First-principles data

## hexagonal HfZrMoN3 (P-6m2), neutral N vacancy (VN) (next to 3 Hf and 3 Zr), 48-atom cell, from the pure elements
DFT (PBEsol) results
defect formation energy: 3.55 eV